Calculated properties

* AlZnSbTe (space group Pmn2<sub>1</sub>): HSE06 with spin-orbit coupling where it matters, at 300 K m*<sub>DOS</sub>,h (HSE06) 0.48 m0
* CaSc2Se4 (space group Fd-3m): DFT (r2SCAN) ρ<sub>calc</sub> 3.86 g/cm^3, E<sub>compound</sub> − E<sub>competing</sub> phases 88 meV atom⁻¹, E<sub>coh</sub> 4.88 eV/atom
* ilmenite CdSnO3 (space group R-3): hybrid DFT (HSE06) total magnetic moment per atom 0.00 μB/atom
* Ru<sub>6</sub>Ta<sub>2</sub>B (space group Fm-3m): PBEsol with the coupling to phonons Sommerfeld coefficient 24.23 mJ/(mol K²)
* CaMn2F6 (space group P42/mnm): r²SCAN+U ρ<sub>calc</sub> 3.47 g/cm^3, E<sub>compound</sub> − E<sub>competing</sub> phases 32 meV atom⁻¹
* GaCu<sub>2</sub>Sc<sub>3</sub> (space group P-3m1): DFT (r2SCAN) root-mean-square band velocity at E<sub>F</sub> 3.98 10⁵ m/s, plasma frequency along the a axis 4.40 eV, ħω_p,b 4.40 eV, intraband plasma frequency for c-axis polarisation 3.75 eV
* spinel Fe<sub>2</sub>MgO<sub>4</sub>: Boltzmann equation in r²SCAN+U (remark: without scattering by spins) ratio of κ<sub>ph</sub> along the most conductive direction to that along the least conductive (300 K, Boltzmann equation, r²SCAN+U) 1.00, smallest principal value of the lattice thermal conductivity tensor at room temperature from the Boltzmann transport equation with r²SCAN+U 21.69 W/(m·K), κ<sub>l</sub>,avg at room temperature from r²SCAN+U 21.7 W/(m·K)
* Zn5SeS4 (space group I-4): hybrid DFT (HSE06) calculated bandgap 3.15 eV
* Mg<sub>3</sub>Cs<sub>2</sub>Te<sub>4</sub> (space group Ibam): r²SCAN+rVV10 calculated Kane energy E<sub>P</sub> of the lowest direct interband transition 0.00 eV
* Zr<sub>8</sub>C<sub>3</sub>N<sub>2</sub> (space group C2/m): DFT (r2SCAN) mean atomic volume 15.7 Å3/atom
* Pd<sub>2</sub>NiCa<sub>2</sub>(001) surface (space group Immm), ISPIN = 1: DFT (r2SCAN) electron work function 2.20 eV
* La2SnO5 (space group Pnma): DFT (r2SCAN) bulk modulus K 124 GPa